First-principles data

monocation [Mo(C2O4)(H2O)4]⁺ in water solution, octahedral, quartet, ligand bound by 2 carboxyl O; ligand, in any protonation state: oxalate | ωB97M-V/SMD//B3LYP-D4 with no outer waters | Mo–O(carboxy) WBI 0.49 | smallest WBI between Mo and a coordinated water molecule 0.32 | highest WBI among the Mo–H2O bonds 0.35